{"compound": "Ba3Sc2ZrO9", "space_group": "P-3m1", "method": "optB86b-vdW", "electronic density of states near the Fermi level (within about 0.4 eV) [states/eV per atom]": 0.826}